Relaxed structures from a DFT study of SiH2F adsorbed on Si-terminated HfSi(210) (axes b < c < a)

They can include metastable forms and reference structures, such as a clean host or a free molecule. Learned potentials proposed many of the starting structures, and made any amorphous part.

A slab (FH2Hf24Si25), relaxed in rev-vdW-DF2 with the first 20 atoms held:
52
Lattice="11.48 0 0 -4.7718 9.3161 0 0 0 22.5" pbc="T T F"
Si 0.788 1.233 6
Si 4.815 4.577 6
Si -1.598 5.891 6
Si 2.429 9.235 6
Hf 9.566 1.217 6.156
Hf 3.223 2.393 6.156
Hf 7.18 5.875 6.156
Hf 0.837 7.051 6.156
Hf 6.514 2.595 6.669
Hf 0.172 3.771 6.669
Hf 4.129 7.253 6.669
Hf -2.214 8.428 6.669
Si 4.923 0.411 6.825
Si 8.95 3.754 6.825
Si 2.537 5.069 6.825
Si 6.564 8.412 6.825
Si 2.329 3.303 8.543
Si 7.395 4.618 8.543
Si -0.057 7.961 8.543
Si 5.009 9.276 8.543
Hf 4.688 4.627 8.743
Hf 0.736 1.119 8.757
Hf -1.655 5.771 8.766
Hf 2.3 9.274 8.761
Hf 4.025 1.333 9.22
Hf 9.185 2.477 9.24
Hf 1.647 5.998 9.243
Hf 6.789 7.148 9.253
Si 6.456 2.53 9.355
Si 0.073 3.767 9.355
Si 4.065 7.19 9.39
Si -2.315 8.422 9.351
Hf 2.232 3.345 11.18
Si 4.918 3.291 11.23
Hf 7.332 4.548 11.209
Hf -0.144 8.007 11.182
Hf 4.966 9.228 11.182
Si -0.157 2.095 11.351
Si -2.536 6.754 11.378
Si 2.567 7.982 11.365
Hf 1.603 0.121 11.62
Hf -0.798 4.761 11.637
Hf 6.742 1.255 11.651
Hf 4.419 5.878 11.741
Si 6.665 7.325 12.019
Si 3.998 1.21 12.052
Si 9.03 2.579 12.055
Si 1.603 5.86 12.059
Si 6.201 4.796 13.705
H 4.748 5.481 13.723
F 5.849 3.391 14.478
H 6.834 5.627 14.781

A slab (FH2Hf24Si25), relaxed in rev-vdW-DF2 with the first 20 atoms held:
52
Lattice="11.48 0 0 -4.7718 9.3161 0 0 0 22.5" pbc="T T F"
Si 0.788 1.233 6
Si 4.815 4.577 6
Si -1.598 5.891 6
Si 2.429 9.235 6
Hf 9.566 1.217 6.156
Hf 3.223 2.393 6.156
Hf 7.18 5.875 6.156
Hf 0.837 7.051 6.156
Hf 6.514 2.595 6.669
Hf 0.172 3.771 6.669
Hf 4.129 7.253 6.669
Hf -2.214 8.428 6.669
Si 4.923 0.411 6.825
Si 8.95 3.754 6.825
Si 2.537 5.069 6.825
Si 6.564 8.412 6.825
Si 2.329 3.303 8.543
Si 7.395 4.618 8.543
Si -0.057 7.961 8.543
Si 5.009 9.276 8.543
Hf 4.684 4.627 8.749
Hf 2.297 9.285 8.749
Hf 0.741 1.109 8.761
Hf -1.651 5.764 8.767
Hf 4.027 1.332 9.234
Hf 9.179 2.482 9.25
Hf 1.642 5.999 9.243
Hf 6.781 7.134 9.272
Si 6.447 2.537 9.355
Si 0.078 3.762 9.351
Si 4.051 7.198 9.354
Si -2.316 8.408 9.355
Hf 2.248 3.349 11.182
Hf -0.14 8.003 11.183
Hf 4.949 9.228 11.177
Si -0.135 2.084 11.343
Si 4.946 3.328 11.296
Hf 7.374 4.511 11.258
Si -2.51 6.747 11.347
Si 2.556 7.983 11.33
Hf 1.645 0.134 11.626
Hf 6.758 1.245 11.615
Hf -0.774 4.749 11.635
Hf 4.351 5.904 11.657
Si 6.673 7.364 12.047
Si 4.027 1.213 12.057
Si 9.07 2.524 12.06
Si 1.604 5.853 12.066
H 7.208 4.265 13.308
Si 6.326 5.569 13.514
H 4.763 5.397 13.665
F 6.684 5.851 15.061

A slab (FH2Hf24Si25), relaxed in rev-vdW-DF2 with the first 20 atoms held:
52
Lattice="11.48 0 0 -4.7718 9.3161 0 0 0 22.5" pbc="T T F"
Si 0.788 1.233 6
Si 4.815 4.577 6
Si -1.598 5.891 6
Si 2.429 9.235 6
Hf 9.566 1.217 6.156
Hf 3.223 2.393 6.156
Hf 7.18 5.875 6.156
Hf 0.837 7.051 6.156
Hf 6.514 2.595 6.669
Hf 0.172 3.771 6.669
Hf 4.129 7.253 6.669
Hf -2.214 8.428 6.669
Si 4.923 0.411 6.825
Si 8.95 3.754 6.825
Si 2.537 5.069 6.825
Si 6.564 8.412 6.825
Si 2.329 3.303 8.543
Si 7.395 4.618 8.543
Si -0.057 7.961 8.543
Si 5.009 9.276 8.543
Hf 4.693 4.643 8.727
Hf 0.736 1.117 8.757
Hf -1.648 5.772 8.757
Hf 2.304 9.264 8.769
Hf 4.025 1.327 9.21
Hf 6.789 7.15 9.247
Hf 9.185 2.476 9.251
Si 0.069 3.765 9.348
Hf 1.651 6.004 9.251
Si -2.317 8.419 9.348
Si 6.468 2.509 9.371
Si 4.077 7.185 9.431
Si 4.876 3.291 11.095
Hf 2.205 3.353 11.171
Hf 7.375 4.544 11.166
Hf -0.144 8.029 11.182
Hf 4.982 9.219 11.204
Si -0.149 2.09 11.344
Si -2.527 6.759 11.347
Si 2.573 8.009 11.399
Hf 1.581 0.104 11.614
Hf -0.795 4.762 11.629
Hf 6.703 1.337 11.776
Hf 4.401 5.824 11.824
Si 3.947 1.228 12.036
Si 6.663 7.259 12.031
Si 9.072 2.565 12.064
Si 1.599 5.877 12.073
Si 6.466 3.86 13.519
H 6.15 2.28 13.63
F 4.903 4.629 13.8
H 6.99 4.012 14.917

A slab (FH2Hf24Si25), relaxed in rev-vdW-DF2 with the first 20 atoms held:
52
Lattice="11.48 0 0 -4.7718 9.3161 0 0 0 22.5" pbc="T T F"
Si 0.788 1.233 6
Si 4.815 4.577 6
Si -1.598 5.891 6
Si 2.429 9.235 6
Hf 9.566 1.217 6.156
Hf 3.223 2.393 6.156
Hf 7.18 5.875 6.156
Hf 0.837 7.051 6.156
Hf 6.514 2.595 6.669
Hf 0.172 3.771 6.669
Hf 4.129 7.253 6.669
Hf -2.214 8.428 6.669
Si 4.923 0.411 6.825
Si 8.95 3.754 6.825
Si 2.537 5.069 6.825
Si 6.564 8.412 6.825
Si 2.329 3.303 8.543
Si 7.395 4.618 8.543
Si -0.057 7.961 8.543
Si 5.009 9.276 8.543
Hf 0.74 1.109 8.757
Hf 4.677 4.614 8.755
Hf -1.648 5.765 8.766
Hf 2.297 9.27 8.758
Hf 4.026 1.341 9.227
Si 6.448 2.528 9.348
Hf 9.173 2.488 9.25
Hf 1.658 5.989 9.257
Hf 6.786 7.143 9.251
Si -2.31 8.417 9.345
Si 0.073 3.757 9.357
Si 4.066 7.192 9.361
Hf 2.227 3.327 11.238
Hf 7.366 4.525 11.19
Hf -0.165 8.032 11.174
Hf 4.982 9.193 11.19
Si -0.168 2.071 11.332
Si 4.959 3.307 11.302
Si 2.578 8.021 11.329
Si -2.538 6.739 11.351
Hf 1.589 0.084 11.627
Hf 6.732 1.249 11.624
Hf -0.837 4.722 11.636
Hf 4.364 5.893 11.68
Si 4.005 1.178 12.032
Si 1.484 5.965 12.013
Si 9.028 2.536 12.074
Si 6.662 7.215 12.064
H 2.409 3.201 13.291
Si 2.742 4.734 13.508
H 4.231 5.295 13.665
F 2.357 4.811 15.072

A slab (FH2Hf24Si25), relaxed in rev-vdW-DF2 with the first 20 atoms held:
52
Lattice="11.48 0 0 -4.7718 9.3161 0 0 0 22.5" pbc="T T F"
Si 0.788 1.233 6
Si 4.815 4.577 6
Si -1.598 5.891 6
Si 2.429 9.235 6
Hf 9.566 1.217 6.156
Hf 3.223 2.393 6.156
Hf 7.18 5.875 6.156
Hf 0.837 7.051 6.156
Hf 6.514 2.595 6.669
Hf 0.172 3.771 6.669
Hf 4.129 7.253 6.669
Hf -2.214 8.428 6.669
Si 4.923 0.411 6.825
Si 8.95 3.754 6.825
Si 2.537 5.069 6.825
Si 6.564 8.412 6.825
Si 2.329 3.303 8.543
Si 7.395 4.618 8.543
Si -0.057 7.961 8.543
Si 5.009 9.276 8.543
Hf 4.685 4.608 8.75
Hf 0.735 1.111 8.758
Hf -1.652 5.764 8.759
Hf 2.296 9.273 8.751
Hf 4.031 1.348 9.223
Hf 9.171 2.484 9.25
Hf 1.639 5.994 9.236
Hf 6.798 7.146 9.254
Si 4.074 7.171 9.347
Si 6.452 2.531 9.377
Si 0.074 3.757 9.352
Si -2.311 8.424 9.351
Hf 2.237 3.334 11.174
Hf 7.375 4.535 11.192
Si 2.609 7.944 11.238
Hf -0.135 8.006 11.22
Hf 4.991 9.182 11.187
Si -0.155 2.076 11.344
Si 4.961 3.313 11.355
Si -2.531 6.736 11.362
Hf 1.583 0.082 11.631
Hf -0.793 4.745 11.633
Hf 4.354 5.885 11.627
Hf 6.738 1.198 11.698
Si 3.936 1.229 12.004
Si 1.627 5.819 12.03
Si 9.039 2.549 12.06
Si 6.649 7.192 12.062
H 6.706 0.704 13.657
Si 1.064 8.66 13.657
H 2.047 7.812 14.404
F -0.038 9.029 14.803
